DFT results

We ran PBE+U on Mn4V3BaO12 in P1, no. 1 and found that its length of lattice vector a is 6.385 Å, its b lattice parameter is 6.763 Å and its c lattice constant is 6.764 Å.
We ran PBE+D3(BJ) on Sb2Sr2CaCu2O8 in I4/mmm, no. 139 and found that its length of lattice vector a is 3.710 Å, its c lattice constant is 30.76 Å, its density is 5.601 g/cm³ and its mean distance to the closest neighbouring atom is 2.117 Å.